Computed values

## glassy niobium titanium tantalum tellurium oxide (Nb/(Nb+Ti+Ta+Te) = 0.19, Ti/(Nb+Ti+Ta+Te) = 0.12, Ta/(Nb+Ti+Ta+Te) = 0.06)
DFT (r2SCAN) results
remark: a learned potential made the glass
static k value: 25.147